Calculated properties

Ga2Al2B3As7 [I-4m2] / PBEsol / lowest optical phonon at the zone centre (negative if imaginary): 51.85 cm⁻¹
SrS2 [I4/mmm] / r²SCAN / volume: 26.7 Å³/atom
Bi3Sb [Cm], uniaxial [100] strain of +0.75% / PBE / volume: 35.8 Å³/atom
Cs2Co4Zn2O7 [P42/mnm] / PBE+U / formation energy: -1.38 eV/atom
MnFePt6 [Fm-3m] / PET-OMat-S (machine-learned potential) / shear modulus (Hill average): 76.26 GPa / Young's modulus (Hill average): 203.5 GPa / elastic constant C11: 271.4 GPa / elastic constant C12: 170.6 GPa / elastic constant C44: 100.7 GPa / Poisson's ratio (Hill average): 0.334
TaNb2C3 [Cmmm] / PBEsol / density: 10.16 g/cm³ / mean distance to the nearest neighbour: 2.215 Å / lattice constant a: 4.440 Å / lattice constant b: 13.36 Å / lattice constant c: 4.440 Å / mean distance from the C site to its 6 nearest neighbours: 2.223 Å
W3PtS5Se3 [P3m1] / r²SCAN (remark: doubtful: it includes the strain energy of another functional's geometry) / formation energy: -0.53 eV/atom
Mg2CdZn2Te5 [Imm2] / PBEsol / hole mass (harmonic mean over directions): 0.300 m_e / shear modulus (Hill average): 15.72 GPa / Young's modulus (Hill average): 41.95 GPa / Poisson's ratio (Hill average): 0.334 / longitudinal speed of sound in a polycrystal: 3.574 km/s
HfTiSe4 [P-4m2], on the lattice of HfTiS4 / PBE / mean distance to the nearest neighbour: 2.531 Å / mean distance from the Se site to its 2 nearest neighbours: 2.531 Å
TiTa3Co8 [P-4m2], (001) plane strained biaxially by -2% / PBEsol (remark: doubtful) / energy relative to the unstrained cell: 13.92 meV/atom
ordered Sn1.5Si1.5C [P3m1] / PET-OMAD-S (machine-learned potential) / lowest optical phonon at the zone centre (negative if imaginary): -308.7 cm⁻¹
FePtGeSi [P21] / PBE (remark: doubtful) / volume: 14.2 Å³/atom
Ti2VCu3 [P3m1] / r2SCAN+SOC (remark: doubtful: it includes the strain energy of another functional's geometry) / formation energy: 0.19 eV/atom
KScSn2O6 [P4/mmm] / PBE / density: 5.237 g/cm³ / mean distance to the nearest neighbour: 2.176 Å / lattice constant a: 4.033 Å / lattice constant c: 8.136 Å / mean distance from the Sn site to its 6 nearest neighbours: 2.046 Å
α-CsCl [Pm-3m], +0.75% biaxial strain in the (001) plane / PBEsol / energy relative to the unstrained cell: 0.381 meV/atom / mean in-plane stress, positive in tension: 0.311 GPa
2H-WTe2 [P63/mmc] / HSE06@PBE / computed smallest direct gap: 1.533 eV
LaNiSi [I41md], (001) plane strained biaxially by -3% / r²SCAN / strain normal to the (001) plane: 2.932 %
FeCoNi2 [Pmm2] / PBE / density of states within about 0.2 eV of the Fermi level: 0.747 states/eV per atom / spin polarisation near the Fermi level: -59.39 % / largest spin moment on one atom: 2.866 μB
Al3As2Sb [P3m1], +4.5% [11-20]/[1-100] shear strain / GW (G₀W₀@LDA) / computed smallest direct gap: 0.910 eV
ZnSnO2 [P4mm], external pressure of 3 GPa / vdW-DF-cx / volume: 14.9 Å³/atom
Mg2SbCl [R3m] / MACE-MPA-0 (machine-learned potential) / volume: 26.6 Å³/atom
TaVS5 [Pm] / PBE / formation energy: -0.49 eV/atom
NaCl-type AgCl / PBEsol / bulk modulus: 57 GPa [lab value: bulk modulus = 44 GPa (adiabatic)]
tetragonal Sr2MgWO6, (001) plane strained biaxially by -2.4% / PBE / static dielectric constant: 20.5
AlS [I4/mcm], external pressure of 2 GPa / SCAN (remark: doubtful) / density of states within about 0.2 eV of the Fermi level: 0.057 states/eV per atom
Y2TaNbO8 [C2], uniaxially strained by +3% along [010], zero transverse strain / r²SCAN / mean distance to the nearest neighbour: 1.960 Å / shortest distance from Ta to its first shell of neighbours: 1.872 Å / longest distance from Ta to its first shell of neighbours: 1.939 Å
SnCdSeTe, 2D form, lattice fixed to that of SnGeSeTe / WC / density of states within about 0.2 eV of the Fermi level: 0.175 states/eV per atom
SnPtS2Se2 [Pm] / SevenNet-l3i5+D3(BJ) (machine-learned potential) / lowest optical phonon at the zone centre (negative if imaginary): 71.28 cm⁻¹
InGaS2 [P-6m2] / MACE-MPA-0+D3(BJ) (machine-learned potential) / volume: 24.1 Å³/atom
GeSe, 2D form, +3% uniaxial strain along the shortest lattice vector / LDA (remark: doubtful: the k-points may have missed a band edge, or a crossing of bands) / computed smallest direct gap: 0.901 eV
Pb2FeNbO6 [Pmm2], ferromagnetic (001) planes stacked antiferromagnetically / PBEsol+U / magnetic moment: 0.00 μB/atom
InCr3O4Cl4, sheet, -0.75% biaxial strain in its plane / PBEsol (remark: doubtful) / ionization potential: 5.39 eV